{"compound": "Cd7HgS7Se", "space_group": "R3m", "method": "Stillinger-Weber (force field)", "remark": "without LO-TO splitting", "highest zone-center phonon [cm-1]": 380}
{"compound": "PdCuSn4", "space_group": "No. 123", "method": "DFT-PBEsol", "remark": "without LO-TO splitting", "highest zone-center phonon [cm-1]": 164}
{"compound": "YAlB2O6", "space_group": "No. 148", "method": "SevenNet-0 (machine-learned potential)", "remark": "without LO-TO splitting", "highest zone-center phonon [cm-1]": 1216}
{"compound": "Mg3SnPb2As3Sb3", "space_group": "Cm", "method": "PET-MAD-S 1.6 (machine-learned potential)", "remark": "without LO-TO splitting", "highest zone-center phonon [cm-1]": 293}
{"compound": "NbPt2Al5", "space_group": "No. 139", "method": "MACE-MPA-0 (machine-learned potential)", "remark": "without LO-TO splitting", "highest zone-center phonon [cm-1]": 322}
{"compound": "C3H9Br2ITe", "space_group": "No. 15", "method": "DFT-PBEsol", "remark": "without LO-TO splitting", "highest zone-center phonon [cm-1]": 3097}
{"compound": "SbP3Se6", "space_group": "No. 11", "method": "PET-OMat-S+D3(BJ) (machine-learned potential)", "remark": "without LO-TO splitting", "highest zone-center phonon [cm-1]": 355}
{"compound": "gray As", "space_group": "R-3m", "system": "-1% uniaxial strain along [1-100]", "method": "rVV10", "remark": "without LO-TO splitting", "highest zone-center phonon [cm-1]": 247, "observed": "unstrained As (R-3m): highest zone-centre phonon 257 cm⁻¹ (A1g mode, crystalline arsenic, Raman)"}
{"compound": "Al5SiTe4", "space_group": "No. 87", "method": "DFT-PBEsol", "remark": "without LO-TO splitting", "highest zone-center phonon [cm-1]": 339}
{"compound": "MgPd2Ag", "space_group": "No. 225", "method": "DFT-PBEsol", "remark": "without LO-TO splitting", "highest zone-center phonon [cm-1]": 253}
{"compound": "Nb10Ga7", "space_group": "No. 162", "method": "PET-MAD-S 1.6 (machine-learned potential)", "remark": "without LO-TO splitting", "highest zone-center phonon [cm-1]": 288}
{"compound": "Sr2TiIrO6", "space_group": "No. 12", "method": "MACE-MPA-0 (machine-learned potential)", "remark": "without LO-TO splitting", "highest zone-center phonon [cm-1]": 694}